First-principles data

## BaSrY4O8 in Pmc21
r2SCAN meta-GGA results
calculated band gap: 4.00 eV

## Ni<sub>2</sub>La<sub>2</sub>Ge in Immm
r2SCAN meta-GGA results
formation energy: -0.54 eV per atom